First-principles data

1. amorphous HfO2 surface with 6.7 OH per nm², after dissociative adsorption Ru(chd)(CO)3 → Ru(chd)(CO)2* + CO, reaction Ru(chd)(CO)2* + H2 → Ru(chd)(CO)(H2)* + CO, 1.19 nm² cell: ωB97M-V//r2SCAN+rVV10 (remark: not checked against measurements; one patch of a glass that a learned potential made) activation barrier (from the adsorbed state) 1.43 eV, transition-state energy (relative to the separated reactants) 1.32 eV, reaction energy (from the separated reactants to the adsorbed products) 1.19 eV, reaction energy (from the separated reactants to the separated products) 1.28 eV, desorption energy of the gaseous product 0.10 eV
2. TiN (100), bare, reaction [C4H10Si]H* + Ru(EtCp)2 → [C4H10Si]Ru(EtCp)* + EtCpH (Ru(EtCp)2 = bis(ethylcyclopentadienyl)ruthenium) at a full inhibitor layer of butylsilane (bound by SiH3(nBu) → SiC4H11* + ½ H2; 5.6 per nm²), 1.78 nm² cell, gas at 10 Pa: transition-state theory on r2SCAN+rVV10 (remark: not checked against measurements; from a constrained structure, not a true saddle; other bonds change too; the final products' energy is unknown; with estimated vibrations) log10 of the net rate per site in s⁻¹, ignoring competing reactions (150 °C) -85.6, log10 of the net rate per site in s⁻¹, ignoring competing reactions (250 °C) -69.4, log10 of the net rate per site in s⁻¹, ignoring competing reactions (350 °C) -58.4